DFT results

aluminum fluoride (AlF3) in Pm-3m, +3% [001] uniaxial strain; GW (G₀W₀@LDA); calculated min. direct gap: 12.96 eV; vs measured: unstrained AlF3 (R-3c): band gap 11.0 eV (approximate value)
AgNaH2O2 in Pma2; HSE06@PBE; calculated min. direct gap: 2.755 eV